DFT results

compound  case  theory  remark  uncorrected vacancy formation energy referenced to O2 at 0 K [eV]  Bader electron transfer from the defect to the bottom electrode atoms  excess Bader electron count due to the defect, summed over the top electrode's own atoms
a shorted capacitor of polar (Pca21) Hf0.5Zr0.5O2 (001) between Mo(110) electrodes  8 cation planes thick, ordered alloy, bcc Mo strained to fit the film, abrupt single-domain model, polarization counted from cubic fluorite, polarized from bottom to top, with one O vacancy between cation planes 1 and 2 from the bottom, on a site that is threefold in the bulk, one per 79 Å², neutral cell  r2SCAN+rVV10  not checked against measurements  5.96  0.42  0.03